DFT results

[PBEsol] PbTiO4 [#65]: mean electron mass = 0.29 electron masses
[LDA] GaInBN3 [#156]: mean electron mass = 0.21 electron masses
[PBE+D3(BJ)] ordered In0.5Ga0.5S [#187]: mean electron mass = 0.16 electron masses
[GLLB-SC] rhombohedral lithium niobate [#161], under biaxial strain of -1.5% in the (11-20) plane (remark: doubtful): mean electron mass = 1.54 electron masses
[PBE] Zr7P4O8 [#2]: mean electron mass = 1.15 electron masses
[mBJ] MgPb4S3Se2 [#8]: mean electron mass = 0.29 electron masses
[revPBE+D3(BJ)] InAlO3 [#8]: mean electron mass = 0.27 electron masses
[PBEsol] YSc4InN6 [#8]: mean electron mass = 0.27 electron masses
[LDA] InGaSSe, free-standing 2D crystal, biaxial strain ε_∥ = -0.5%: mean electron mass = 0.19 electron masses
[PBE] Sn2CdZnO4 [#6]: mean electron mass = 0.52 electron masses
[PBEsol] ScAlO3 [C2/m], -2.25% biaxial strain in the (001) plane, other dimensions held (remark: doubtful): mean electron mass = 1.27 electron masses
[r2SCAN] manganese metagermanate ilmenite, at 20 gigapascals: mean electron mass = 0.36 electron masses
[LDA+U] TiSn2GeO8 [#35]: mean electron mass = 0.30 electron masses
[PBE] K3MoF6 [Fm-3m]: mean electron mass = 0.58 electron masses
[GLLB-SC] Fe2GeS2Se [#7], under uniaxial strain of -2.4% in the [001] direction, other dimensions fixed: mean electron mass = 0.99 electron masses
[mBJ] sarcopside-type Ni3P2O8: mean electron mass = 3.48 electron masses
[PBE] cubic perovskite rubidium lead trichloride [#221]: mean electron mass = 0.28 electron masses
[PBEsol] cubic lanthanum aluminate, under biaxial strain of +4.5% in the (111) plane: mean electron mass = 0.61 electron masses
[GFN1-xTB (tight binding)] gamma-silicon nitride, under biaxial strain of +0.8% in the (110) plane: mean electron mass = 1.03 electron masses [expt.: Si3N4 (amorphous): electron mass = 0.5 m_e (film, approximate value)]
[PBEsol+D3] Ga8SnGeO16 [#2], under biaxial strain of -2% in the (010) plane: mean electron mass = 0.26 electron masses
[LDA (VWN)] HfZr2S3Se3 [#156]: mean electron mass = 0.54 electron masses
[LDA] Mg2Zn2SeTe3 [Pm], +3% biaxial strain in the (001) plane: mean electron mass = 0.09 electron masses
[PBE] zirconia [#29], under biaxial strain of -2.4% in the (100) plane: mean electron mass = 1.19 electron masses
[PBEsol] ZnAl2O4 spinel [Fd-3m], -1.2% biaxial strain in the (001) plane: mean electron mass = 0.35 electron masses